DFT results

Crystal  Symmetry  System  Method  Result
Ruddlesden–Popper TiLaNaO₄(001) slab  -  -  r2SCAN meta-GGA  IP 5.2 eV
Sn6Nb5S16  Cm  -  r2SCAN+rVV10  ΔE_f -0.9 eV atom⁻¹
ZnMg₃BaTe₅  P2₁3  -  r2SCAN+rVV10  ΔE_f -1.1 eV atom⁻¹
Zn₄Sc₃Li  Im3̄m  -  r2SCAN meta-GGA  shear modulus G 48 GPa; elastic modulus (E) 117 GPa
InGdBr₆  C2  -  HSE06 hybrid DFT  computed smallest valence-to-conduction band separation at the same k-point 3.70 eV; computed band gap with SOC 3.62 eV
La3YTi2O10  Pm  (001) surface  r2SCAN meta-GGA  surface energy σ 0.5 J m-2
LaI₂Cl(023) slab  Cmcm  -  r2SCAN+rVV10  surface energy σ 0.2 J m-2
LiTlO2  P-3m1  -  r2SCAN+rVV10  mass density 8.30 g/cm³; cohesive energy (E_coh) 3.59 eV atom⁻¹
GaNbSi  Fdd2  -  r2SCAN+rVV10  shear modulus G 111 GPa; elastic modulus (E) 271 GPa
MoTa₆TiP₈  Cmm2  -  DFT (PBEsol)  mass density 10.10 g/cm³; energy relative to competing phases 6 meV atom⁻¹; D(E_F) 0.06 per eV per atom
Ba₄SiSb₄  P4₂/nmc  -  HSE06 hybrid DFT  computed bandgap 0.5 eV
Zr₂CeN₄  Pnma  pair: Ce Zr  a learned potential  ML-potential energy change for the most favourable interchange of two atoms (ML-relaxed cells, not DFT-relaxed) 0.80 eV; E(lowest other ordering) − E(crystal) from an ML potential (ML-relaxed cells without DFT relaxation, smallest cells only unless clearly negative in another) 25 meV atom⁻¹
SnFeNb(110) slab  F4̄3m  -  r2SCAN meta-GGA  workfunction 4.4 eV
Cu7Se4  P-43m  -  DFT-LDA  ΔE_f 0.0 eV atom⁻¹
Ir₃InTe₂S₃(103) slab  P2₁2₁2₁  -  r2SCAN+rVV10  surface energy σ 1.2 J m-2
Zr₁₆Hf₄O₃₇S  P1  -  r2SCAN meta-GGA  r2SCAN high-frequency relative permittivity 5.62